Calculated properties

RPBE on rescaled rev-vdW-DF2 geometries gives Ag in place of one Ti atom 5.1 Å below the Si/Ti-terminated TiSi(210) surface (axes b < c < a) (remark: the same calculation in rev-vdW-DF2 missed its lab check on pure metals) an Ag-for-Ti substitution energy vs. solid silver and titanium of 3.22 eV. RPBE on rescaled rev-vdW-DF2 geometries gives substitutional Pd at the Zr site 1.1 Å below the Si-terminated ZrSi2(021) surface (b > a > c) (remark: the same calculation in rev-vdW-DF2 missed its lab check on pure metals) a Pd-for-Zr substitution energy vs. solid palladium and zirconium of 1.60 eV and a segregation energy E_seg with respect to the same type of site at a depth of 4.6 Å (negative if this site is favoured) of -1.16 eV. RPBE on r2SCAN geometries predicts that substitutional lanthanum on an tungsten site in a-W64B20N16 (mean value over the sites sampled) (remark: not checked against measurements; a learned potential made the glass) has a substitutional defect formation energy (bulk La and bulk W reservoirs) of 1.56 eV. rev-vdW-DF2 predicts that Sc-doped stepped Ru(10-15) (one dopant atom on the Ru site 0.8 Å below the surface) (remark: this method missed its lab check on pure metals) has a Sc-for-Ru substitution energy vs. solid scandium and ruthenium of -1.90 eV and a segregation energy E_seg with respect to the same type of site at a depth of 3.9 Å (negative if this site is favoured) of -1.35 eV. RPBE on rescaled rev-vdW-DF2 geometries predicts that Cu substituted for one Ti atom 4.2 Å below the TiN(100) surface (remark: the same calculation in rev-vdW-DF2 missed its lab check on pure metals) has a Cu-for-Ti substitution energy vs. solid copper and titanium of 4.43 eV. rev-vdW-DF2 gives a single Pd-for-Si substitution in the terminating Co/Si plane of CoSi(100) (remark: this method missed its lab check on pure metals; the clean slab may be magnetic) a Pd-for-Si substitution energy vs. solid palladium and silicon of 1.47 eV. r2SCAN+rVV10 on rescaled rev-vdW-DF2 geometries predicts that the Pd_Si defect 1.4 Å beneath the Si-terminated MnP-type RhSi(011) surface (lattice parameters b < a < c, Pd moves off the lattice site on relaxation) (remark: the same calculation in rev-vdW-DF2 missed its lab check on pure metals) has a Pd-for-Si substitution energy vs. solid palladium and silicon of 2.63 eV and a segregation energy E_seg with respect to the same type of site at a depth of 4.2 Å (negative if this site is favoured) of -0.59 eV. RPBE on rescaled rev-vdW-DF2 geometries predicts that Rh_Ti in Ti5Si3(0001) (Si/Ti-terminated, site depth 0.2 Å) (remark: the same calculation in rev-vdW-DF2 missed its lab check on pure metals) has a Rh-for-Ti substitution energy vs. solid rhodium and titanium of -0.61 eV and a segregation energy E_seg with respect to the same type of site at a depth of 5.1 Å (negative if this site is favoured) of -0.97 eV. BEEF-vdW on rescaled rev-vdW-DF2 geometries predicts that a single Ni-for-Si substitution in the terminating Co/Si plane of CoSi2(110) (Ni moves off-site on relaxation) (remark: the same calculation in rev-vdW-DF2 missed its lab check on pure metals; metastable, as the impurity lies lower away from the site) has an energy change on replacing one Si with Ni (solid Si and ferromagnetic solid Ni reservoirs) of 0.33 eV and a segregation energy E_seg with respect to the same type of site at a depth of 3.8 Å (negative if this site is favoured) of -0.60 eV. rev-vdW-DF2 gives substitutional Zr on one Si site 1.5 Å below the Si-terminated IrSi(011) surface (axis convention b < a < c) (remark: this method missed its lab check on pure metals; a whole plane shifted sideways, so it may depend on the slab's size) a Zr-for-Si substitution energy vs. solid zirconium and silicon of 0.61 eV. r2SCAN+rVV10 on rescaled rev-vdW-DF2 geometries predicts that the Ir_Ti point defect 1.3 Å beneath the Al-terminated (110) surface of γ-TiAl (Miller indices refer to the four-atom cell) (remark: the same calculation in rev-vdW-DF2 missed its lab check on pure metals; the slab may have a lower magnetic state) has an Ir-for-Ti substitution energy vs. solid iridium and titanium of -1.09 eV and a segregation energy E_seg with respect to the same type of site at a depth of 4.2 Å (negative if this site is favoured) of -0.56 eV. RPBE on r2SCAN geometries gives substitutional platinum on an tungsten site in a-Ru46W28N26 (mean value over the sites sampled) (remark: not checked against measurements; a learned potential made the glass; only 2 sites gave a value) a substitutional defect formation energy (bulk Pt and bulk W reservoirs) of 1.25 eV. rev-vdW-DF2 predicts that one substitutional bromine atom on the titanium sublattice 4.6 Å beneath the Si/Ti-terminated (131) facet of TiSi2 in the C54 structure (off-site relaxation of Br, indices for a cell with a < b < c) (remark: this method missed its lab check on pure metals; a host atom moved far off its site; metastable, as a structure with a displaced host atom lies lower) has a Br-for-Ti substitutional energy with μ(Br) = E(HBr, gas) − ½E(H2, gas) and μ(Ti) = E(solid Ti) per atom of 5.28 eV. r2SCAN gives Si on Ta's site in amorphous TaB2 (mean over sites) (remark: not checked against measurements; a learned potential made the glass) a substitutional defect formation energy (bulk Si and bulk Ta reservoirs) of 3.12 eV. r2SCAN+rVV10 on rescaled rev-vdW-DF2 geometries predicts that H_Ni in the outermost plane of δ-Ni2Si(100) (Ni termination) (cell axes b < a < c, H displaced to one side of the vacancy, counting the cost of forming it) (remark: the same calculation in rev-vdW-DF2 missed its lab check on pure metals; the clean slab may be magnetic) has an E_f(H_Ni) with μ_H = ½ E(H2, g) and μ_Ni from ferromagnetic bulk Ni of 0.19 eV. PBEsol on r2SCAN geometries gives substitutional niobium on an zirconium site in a-Cu50Zr50 (mean value over the sites sampled) (remark: not checked against measurements; a learned potential made the glass; only 1 site gave a value) a substitutional defect formation energy (bulk Nb and bulk Zr reservoirs) of 0.64 eV. RPBE on rescaled rev-vdW-DF2 geometries predicts that S in place of one Si atom in the top plane of the Mo/Si-terminated tetragonal MoSi2(110) surface (S relaxes off the site) (remark: the same calculation in rev-vdW-DF2 missed its lab check on pure metals) has a reaction energy for substituting S for Si, consuming H2S(g) and releasing H2(g) and Si(s) of -0.54 eV and a segregation energy E_seg with respect to the same type of site at a depth of 4.5 Å (negative if this site is favoured) of -2.25 eV. rev-vdW-DF2 predicts that one Ru atom occupying the Al lattice site 4.2 Å below the Al/Ru-terminated (110) face of RuAl (remark: this method missed its lab check on pure metals; magnetic, but relaxed without spin) has a Ru-for-Al substitution energy vs. solid ruthenium and aluminum of 2.17 eV. RPBE on r2SCAN geometries gives substitutional niobium on an zirconium site in a-ZrB2 (mean value over the sites sampled) (remark: not checked against measurements; a learned potential made the glass) a substitutional defect formation energy (bulk Nb and bulk Zr reservoirs) of 0.40 eV. RPBE on r2SCAN geometries predicts that substitutional hafnium on an tungsten site in a-Ta40W35Si25 (mean value over the sites sampled) (remark: not checked against measurements; a learned potential made the glass; only 2 sites gave a value) has a substitutional defect formation energy (bulk Hf and bulk W reservoirs) of -0.15 eV. r2SCAN gives substitutional hafnium on an tungsten site in a-Ru46W28N26 (mean value over the sites sampled) (remark: not checked against measurements; a learned potential made the glass; only 2 sites gave a value) a substitutional defect formation energy (bulk Hf and bulk W reservoirs) of -2.03 eV. r2SCAN predicts that K on W's site in amorphous W4N (mean over sites) (remark: not checked against measurements; a learned potential made the glass) has a substitutional defect formation energy (bulk K and bulk W reservoirs) of 5.88 eV. RPBE on r2SCAN geometries gives substitutional boron on an tantalum site in a-Ta75Si25 (mean value over the sites sampled) (remark: not checked against measurements; a learned potential made the glass) a substitutional defect formation energy (bulk B and bulk Ta reservoirs) of 0.95 eV. RPBE on rescaled rev-vdW-DF2 geometries predicts that Sb_Si in NiSi(010) (Ni/Si-terminated, site depth 3.3 Å) (axis convention b < a < c) (remark: the same calculation in rev-vdW-DF2 missed its lab check on pure metals) has a ΔE for host + SbH3(g) → host with Sb in place of one Si + 3/2 H2(g) + Si(s) of 0.46 eV and a segregation energy E_seg with respect to the same type of site at a depth of 5.0 Å (negative if this site is favoured) of -0.09 eV.